Computed values

1. Zr<sub>2</sub>TiAu(110) surface (P4/mmm, tetragonal), 6.6 Å slab: r2SCAN surface energy 1.67 J m⁻²
2. Cd<sub>2</sub>ZnSe<sub>3</sub>(010) surface (Imm2, orthorhombic), 12.6 Å slab: Stillinger-Weber (force field) surface energy 0.81 J m⁻²
3. KNaLaNbO<sub>5</sub>(100) surface (P4/nmm, tetragonal), 5.8 Å slab: HSE12s (remark: doubtful: it includes the strain energy of another functional's geometry) surface energy 0.82 J m⁻²
4. ordered Mg<sub>0.25</sub>Cd<sub>0.5</sub>Zn<sub>0.25</sub>Se(11-20) surface (P3m1, trigonal), 4.2 Å slab: r2SCAN surface energy 0.32 J m⁻²
5. Hf<sub>2</sub>TaNi(110) surface (P4/mmm, tetragonal), 13.2 Å slab: r2SCAN surface energy 1.99 J m⁻²
6. PbSnSTe(010) surface (Cm, monoclinic), 8.6 Å slab: HSE06 surface energy 0.17 J m⁻²
7. La<sub>5</sub>CS<sub>4</sub>(110) surface (I4/m, tetragonal), 12.9 Å slab: MACE-MPA-0 (machine-learned potential) surface energy 0.70 J m⁻²
8. WAlO4 (P21/c), (001) surface, 10.0 Å film: HISS (remark: doubtful: it includes the strain energy of another functional's geometry) surface energy 1.34 J m⁻²
9. Fe<sub>8</sub>N(101) surface (I4/mmm, tetragonal), 8.3 Å slab: PBEsol surface energy 2.78 J m⁻²
10. WHg2TlF6 (Immm), (001) surface, 9.7 Å film: r²SCAN+SOC surface energy 0.08 J m⁻²
11. PtIn<sub>4</sub>(101) surface (P4/nbm, tetragonal), 6.4 Å slab: WC (remark: doubtful: it includes the strain energy of another functional's geometry) surface energy 0.78 J m⁻²
12. CdZnS2 (Pmc21), (110) surface, 3.4 Å film: PBEsol surface energy 0.33 J m⁻²
13. Ta<sub>2</sub>Ni<sub>3</sub>Al(10-10) surface (P6<sub>3</sub>/mmc, hexagonal), 12.6 Å slab: r2SCAN surface energy 2.82 J m⁻²
14. In5Sn6 (C2/m), (110) surface, 16.2 Å film: HISS (remark: doubtful: it includes the strain energy of another functional's geometry) surface energy 0.31 J m⁻²
15. Ta<sub>2</sub>Co<sub>2</sub>AlSb(110) surface (I-42d, tetragonal), 6.1 Å slab: r²SCAN+rVV10 (remark: doubtful: it includes the strain energy of another functional's geometry) surface energy 2.75 J m⁻²
16. BeGeSb2 (I-42d), (110) surface, 10.3 Å film: HSE06 (remark: doubtful: it includes the strain energy of another functional's geometry) surface energy 0.77 J m⁻²